{"formula": "orthorhombic FeAlB", "sg": "Cmcm, #63", "xc": "r2SCAN meta-GGA", "magnetic moment per atom [μB/atom]": 0.49}
{"formula": "cubic Ir2BeSi", "sg": "Fm-3m, #225", "xc": "r2SCAN meta-GGA", "bulk modulus [GPa]": 296}
{"formula": "cubic Tb3Au3Sb4", "sg": "I-43d, #220", "xc": "r2SCAN meta-GGA", "remark": "4f moments left out", "magnetic moment per atom [μB/atom]": 0.00}
{"formula": "rhombohedral MnCo6Ni6B", "sg": "R-3, #148", "xc": "r2SCAN meta-GGA", "volume per atom [Å³/atom]": 10.7}